A C substitutional on O in monoclinic HfO2 [P21/c] (charge +3, spin 1/2, on the O site with 3 Hf at a mean 2.08 Å, about C1 symmetry, nucleus: O with 4 Hf at 2.07 to 2.30 Å, 4.16 Å from the atom with the most spin) was studied in r2SCAN on HSE06 geometries (remark: in a test radical the isotropic part was over 25% off the all-electron value), where its ¹⁷O isotropic hyperfine coupling constant equals -6.94 MHz and its anisotropic ¹⁷O hyperfine coupling constant b (A∥ = a + 2b) equals -2.23 MHz.

A N substitutional on O in low quartz (SiO2) (charge 0, spin 1/2, about C1 symmetry, nucleus: O with 2 Si at 1.61 to 1.62 Å, 2.67 Å from the atom with the most spin) was studied in HSE06, where its ¹⁷O isotropic hyperfine coupling constant equals -2.13 MHz, its anisotropic ¹⁷O hyperfine coupling constant b (A∥ = a + 2b) equals -3.73 MHz, its ¹⁷O NQCC equals -5.18 MHz, its EFG asymmetry parameter η equals 0.16, its site spin magnetisation (Voronoi-cell integration) equals 0.018 electrons and its integrated p spin density inside the atomic PAW sphere equals 0.016 electrons.

Within PBEsol on HSE06 geometries, a Cu substitutional on Al in sapphire (Al2O3) (charge 0, spin 1, about C3 symmetry, nucleus: O with 3 Al at 1.84 to 1.95 Å and 1 Cu at 1.93 Å, 1.93 Å from the atom with the most spin, mean of 3 alike) is found to have a ¹⁷O isotropic hyperfine coupling constant of -22.7 MHz, an anisotropic ¹⁷O hyperfine coupling constant b (A∥ = a + 2b) of -13.1 MHz, a ¹⁷O NQCC of -3.58 MHz and a site spin magnetisation (Voronoi-cell integration) of 0.151 electrons.